Simulation summary

Calculations on TiTaSi in Fddd (anion: Si) with r²SCAN yield an energy of hydrolysis to SiH4 of -1.81 eV per H₂O.
Calculations on CePdAs in P63/mmc with r²SCAN yield an energy of formation of -1.33 eV per atom.
With r2SCAN, without spin-orbit coupling, over all directions, we obtain for Cu4CdZnSi2S8 in P-42m a mean electron mass of 0.25 electron masses.
Calculations on GdMnO3 in Pnma with r2SCAN+U+rVV10 yield a net moment of 0.60 μB per atom.
With r²SCAN, we obtain for RuGe63 in P-43m a calculated band gap of 0.49 eV.
Calculations on Ba2CoO4 in P21/c with r²SCAN yield an energy of formation of -2.29 eV per atom.
With r²SCAN, we obtain for Ca2CuSi3 in Fmmm a shear modulus of 58 GPa and a Young's modulus of 138 GPa.
With r²SCAN, we obtain for LiLa2RuO6 in P21/c a density of 6.51 g/cm³, an energy above competing phases of -50 meV/atom and a cohesive energy of 5.99 eV/atom.
Calculations on BaW2TeO9 in P21 with r²SCAN yield a bulk modulus of 64 GPa.
With r²SCAN, we obtain for Sr2Pd2Sb in C2/c a net moment of 0.00 μB per atom.
With RPBE, we obtain for a (011)-oriented Pr3Cu4Sn4 surface in Immm an adsorption energy of H by RPBE of -0.049 eV.
Calculations on Zr3N4 in C2/m (no spin) with r²SCAN yield an energy of formation of -1.79 eV per atom.